Computed values

DFT-r2SCAN run on Mn3Co4Ga (space group Im-3m) finished: magnetic moment = 1.5 μB/atom
DFT-r2SCAN run on cubic F6Ni2Rb (space group Fd-3m, #227) finished: volume = 14 Å³/atom
DFT-r2SCAN run on (0001) hexagonal AlMg14Sb surface (space group P-6m2, #187) finished: surface energy = 0.5 J/m2
r2SCAN+rVV10 run on ζ-Cu10Sn3 (space group P6_3/m, #176) finished: elongation of the equilibrium shape = 1.03, flatness of the equilibrium shape = 1, share of the equilibrium shape on its main form of face = 34 %, mean surface energy of the equilibrium shape = 1.37 J/m², formation energy of a 5 nm particle = 0.158 eV per atom, sphericity of the equilibrium shape = 0.96